Computed values

At the transition-state theory on RPBE with r2SCAN+rVV10's prefactor level, an Au adatom on bare TaC(100) (remark: the same calculation in r2SCAN+rVV10 missed its lab check on barriers; only a scale, as the barrier is under 3 kT) shows a k_hop per path along the easiest direction (T = 100 °C) of 8.2e+10 s⁻¹, a k_hop per path along the easiest direction (T = 250 °C) of 1.8e+11 s⁻¹ and a k_hop per path along the easiest direction (T = 400 °C) of 2.7e+11 s⁻¹.

According to transition-state theory on PBEsol, the W monomer on a monolayer of Ru strained pseudomorphically to Pt(111) (remark: not checked against measurements; the adatom is metastable, as it's lower once it enters or rearranges the surface; the added element's arrangement is assumed; the prefactor is assumed, and may be tenfold off) has a k_hop per path along the easiest direction (T = 25 °C) of 58000 s⁻¹, a k_hop per path along the easiest direction (T = 100 °C) of 3e+06 s⁻¹, a k_hop per path along the easiest direction (T = 250 °C) of 2.9e+08 s⁻¹ and a k_hop per path along the easiest direction (T = 400 °C) of 3.9e+09 s⁻¹.

At the transition-state theory on PBEsol with r2SCAN+rVV10's prefactor level, a Ta adatom on bare MgO(100) (remark: the same calculation in r2SCAN+rVV10 missed its lab check on barriers; functionals disagree on its spin) shows a k_hop per path along the easiest direction (T = 25 °C) of 0.94 s⁻¹, a k_hop per path along the easiest direction (T = 100 °C) of 260 s⁻¹, a k_hop per path along the easiest direction (T = 250 °C) of 160000 s⁻¹ and a k_hop per path along the easiest direction (T = 400 °C) of 5.4e+06 s⁻¹.

According to transition-state theory on PBEsol, a single Mo adatom on graphene under 1.5% of biaxial tension (remark: the same calculation in r2SCAN+rVV10 missed its lab check on barriers; assumes that the spin changes freely along the path; functionals disagree on its spin; the prefactor is assumed, and may be tenfold off) has a k_hop per path along the easiest direction (T = 25 °C) of 6600 s⁻¹, a k_hop per path along the easiest direction (T = 100 °C) of 520000 s⁻¹, a k_hop per path along the easiest direction (T = 250 °C) of 8.4e+07 s⁻¹ and a k_hop per path along the easiest direction (T = 400 °C) of 1.5e+09 s⁻¹.

At the transition-state theory on r2SCAN+rVV10 with RPBE's prefactor level, an isolated V adatom on Ni(111) (remark: this method missed its lab check on barriers; functionals disagree on its spin; only a scale, as the barrier is under 3 kT) shows a k_hop per path along the easiest direction (T = 25 °C) of 1.4e+11 s⁻¹, a k_hop per path along the easiest direction (T = 100 °C) of 2.6e+11 s⁻¹, a k_hop per path along the easiest direction (T = 250 °C) of 5e+11 s⁻¹ and a k_hop per path along the easiest direction (T = 400 °C) of 7.2e+11 s⁻¹.

At the transition-state theory on PBEsol with r2SCAN+rVV10's prefactor level, a lone Cu adatom on the Zr-alloyed Al(111) surface, with Zr in 25% of top-layer sites (remark: not checked against measurements; the adatom is metastable, as it's lower once it enters or rearranges the surface; the added element's arrangement is assumed) shows a k_hop per path along the easiest direction (T = 25 °C) of 7.8e+10 s⁻¹ and a k_hop per path along the easiest direction (T = 100 °C) of 1.7e+11 s⁻¹.

According to transition-state theory on PBEsol, a single Ta adatom on Rh(110) (remark: the same calculation in r2SCAN+rVV10 missed its lab check on barriers; the adatom is metastable, as it's lower once it enters or rearranges the surface) has a k_hop per path along the easiest direction (T = 25 °C) of 1.4e+06 s⁻¹, a k_hop per path along the easiest direction (T = 100 °C) of 2.3e+07 s⁻¹, a k_hop per path along the easiest direction (T = 250 °C) of 5.5e+08 s⁻¹ and a k_hop per path along the easiest direction (T = 400 °C) of 3.3e+09 s⁻¹.

According to transition-state theory on r2SCAN+rVV10, a single Mg adatom on monolayer 1T-PtSe2 (remark: this method missed its lab check on barriers) has a k_hop per path along the easiest direction (T = 25 °C) of 8.2e+07 s⁻¹, a k_hop per path along the easiest direction (T = 100 °C) of 7.9e+08 s⁻¹, a k_hop per path along the easiest direction (T = 250 °C) of 1.1e+10 s⁻¹ and a k_hop per path along the easiest direction (T = 400 °C) of 4.4e+10 s⁻¹.

At the transition-state theory on RPBE with rev-vdW-DF2's prefactor level, a single Mg adatom on θ-TaN(0001) where NH fills every position of the next N (remark: the same calculation in r2SCAN+rVV10 missed its lab check on barriers; an idealized termination) shows a k_hop per path along the easiest direction (T = 25 °C) of 2100 s⁻¹, a k_hop per path along the easiest direction (T = 100 °C) of 180000 s⁻¹, a k_hop per path along the easiest direction (T = 250 °C) of 3e+07 s⁻¹ and a k_hop per path along the easiest direction (T = 400 °C) of 5e+08 s⁻¹.

According to transition-state theory on RPBE with r2SCAN+rVV10's prefactor, an isolated Mn adatom on Ag(110) (remark: the same calculation in r2SCAN+rVV10 missed its lab check on barriers; only a scale, as the barrier is under 3 kT) has a k_hop per path along the easiest direction (T = 400 °C) of 1.2e+11 s⁻¹.

At the transition-state theory on r2SCAN+rVV10 with PBEsol's prefactor level, a single Co adatom on Ti(0001) under 1.5% of biaxial compression (remark: not checked against measurements; functionals disagree on its spin) shows a k_hop per path along the easiest direction (T = 25 °C) of 1.2e+11 s⁻¹.

At the transition-state theory on HSE06//r2SCAN+rVV10 with r2SCAN+rVV10's prefactor level, an individual Au adatom on a bare (-111)-oriented monoclinic HfO2 substrate (remark: the same calculation in r2SCAN+rVV10 missed its lab check on barriers) shows a k_hop per path along the easiest direction (T = 25 °C) of 2.7e+07 s⁻¹, a k_hop per path along the easiest direction (T = 100 °C) of 2.6e+08 s⁻¹, a k_hop per path along the easiest direction (T = 250 °C) of 3.4e+09 s⁻¹ and a k_hop per path along the easiest direction (T = 400 °C) of 1.4e+10 s⁻¹.

At the transition-state theory on RPBE with r2SCAN+rVV10's prefactor level, a lone Co adatom on the Ni-alloyed Cu(111) surface, with Ni in 25% of top-layer sites (remark: not checked against measurements; the added element's arrangement is assumed) shows a k_hop per path along the easiest direction (T = 25 °C) of 5.7e+06 s⁻¹, a k_hop per path along the easiest direction (T = 100 °C) of 7.6e+07 s⁻¹, a k_hop per path along the easiest direction (T = 250 °C) of 1.4e+09 s⁻¹ and a k_hop per path along the easiest direction (T = 400 °C) of 7.4e+09 s⁻¹.

At the transition-state theory on r2SCAN+rVV10 level, a single Sb adatom on Cl-terminated Si(111) (one Cl per surface Si atom) (remark: this method missed its lab check on barriers; a barrier under about 0.01 eV isn't resolved; the adatom is metastable, as it's lower once it enters or rearranges the surface; the prefactor is assumed, and may be tenfold off; only a scale, as the barrier is under 3 kT) shows a k_hop per path along the easiest direction (T = 25 °C) of 4.7e+12 s⁻¹, a k_hop per path along the easiest direction (T = 100 °C) of 6.3e+12 s⁻¹, a k_hop per path along the easiest direction (T = 250 °C) of 9.3e+12 s⁻¹ and a k_hop per path along the easiest direction (T = 400 °C) of 1.2e+13 s⁻¹.

At the transition-state theory on PBEsol with r2SCAN+rVV10's prefactor level, an isolated Pd atom adsorbed on the bare (10-10) facet of wurtzite ZnO (remark: the same calculation in r2SCAN+rVV10 missed its lab check on barriers) shows a k_hop per path along the easiest direction (T = 25 °C) of 9.6e+06 s⁻¹, a k_hop per path along the easiest direction (T = 100 °C) of 1.1e+08 s⁻¹, a k_hop per path along the easiest direction (T = 250 °C) of 1.7e+09 s⁻¹ and a k_hop per path along the easiest direction (T = 400 °C) of 7.9e+09 s⁻¹.

According to transition-state theory on PBEsol with r2SCAN+rVV10's prefactor, a single Na adatom on W(110) (remark: the same calculation in r2SCAN+rVV10 missed its lab check on barriers; only a scale, as the barrier is under 3 kT) has a k_hop per path along the easiest direction (T = 25 °C) of 1.7e+11 s⁻¹, a k_hop per path along the easiest direction (T = 100 °C) of 2.5e+11 s⁻¹, a k_hop per path along the easiest direction (T = 250 °C) of 3.8e+11 s⁻¹ and a k_hop per path along the easiest direction (T = 400 °C) of 4.8e+11 s⁻¹.

According to transition-state theory on PBEsol, a single H adatom on Pd(100) (remark: the same calculation in r2SCAN+rVV10 missed its lab check on barriers; only a scale, as the barrier is under 3 kT) has a k_hop per path along the easiest direction (T = 25 °C) of 3.5e+10 s⁻¹, a k_hop per path along the easiest direction (T = 100 °C) of 8.8e+10 s⁻¹, a k_hop per path along the easiest direction (T = 250 °C) of 2.3e+11 s⁻¹ and a k_hop per path along the easiest direction (T = 400 °C) of 3.8e+11 s⁻¹.

According to transition-state theory on r2SCAN+rVV10, a single Sn adatom on monolayer MoSe2 (remark: this method missed its lab check on barriers) has a k_hop per path along the easiest direction (T = 25 °C) of 1.2e+08 s⁻¹, a k_hop per path along the easiest direction (T = 100 °C) of 5.7e+08 s⁻¹, a k_hop per path along the easiest direction (T = 250 °C) of 3.2e+09 s⁻¹ and a k_hop per path along the easiest direction (T = 400 °C) of 8.2e+09 s⁻¹.

According to transition-state theory on r2SCAN+rVV10, a single W adatom on Au(111) under 3% of biaxial compression (remark: not checked against measurements; a lower site may have been missed; the adatom is metastable, as it's lower once it enters or rearranges the surface; only a scale, as the barrier is under 3 kT) has a k_hop per path along the easiest direction (T = 25 °C) of 1.5e+11 s⁻¹, a k_hop per path along the easiest direction (T = 100 °C) of 2.5e+11 s⁻¹, a k_hop per path along the easiest direction (T = 250 °C) of 4.4e+11 s⁻¹ and a k_hop per path along the easiest direction (T = 400 °C) of 6e+11 s⁻¹.

At the transition-state theory on r2SCAN+rVV10 with PBEsol's prefactor level, an isolated W adatom on Zr(0001) (remark: this method missed its lab check on barriers; functionals disagree on its spin; the slab's magnetism may be an artefact) shows a k_hop per path along the easiest direction (T = 25 °C) of 1.3e+08 s⁻¹, a k_hop per path along the easiest direction (T = 100 °C) of 8.7e+08 s⁻¹, a k_hop per path along the easiest direction (T = 250 °C) of 7.7e+09 s⁻¹ and a k_hop per path along the easiest direction (T = 400 °C) of 2.6e+10 s⁻¹.

According to transition-state theory on PBEsol with r2SCAN+rVV10's prefactor, a single V atom adsorbed on monolayer MoTe2 (remark: the same calculation in r2SCAN+rVV10 missed its lab check on barriers; a closer site of lower spin may have been missed) has a k_hop per path along the easiest direction (T = 25 °C) of 490 s⁻¹, a k_hop per path along the easiest direction (T = 100 °C) of 59000 s⁻¹, a k_hop per path along the easiest direction (T = 250 °C) of 1.4e+07 s⁻¹ and a k_hop per path along the easiest direction (T = 400 °C) of 2.9e+08 s⁻¹.